{"compound": "triclinic Cu2Zn3O4", "space_group": "P1", "method": "DFT-r2SCAN", "density [g/cm³]": 5.81, "energy above competing phases [meV/atom]": 59, "cohesive energy [eV/atom]": 3.82, "states at Fermi level [per eV per atom]": 0.03}
{"compound": "monoclinic Zr3NbRu4B8", "space_group": "Pm", "method": "DFT-r2SCAN", "density [g/cm³]": 7.89, "energy above competing phases [meV/atom]": 47, "cohesive energy [eV/atom]": 6.87, "states at Fermi level [per eV per atom]": 0.25}
{"compound": "MnFeO2(OH)", "space_group": "P21/m", "method": "r2SCAN+U+rVV10", "density [g/cm³]": 4.47, "energy above competing phases [meV/atom]": 61}
{"compound": "orthorhombic HfCu2", "space_group": "Imma", "system": "no spin", "method": "DFT-r2SCAN", "density [g/cm³]": 11.43, "cohesive energy [eV/atom]": 4.86, "states at Fermi level [per eV per atom]": 0.465}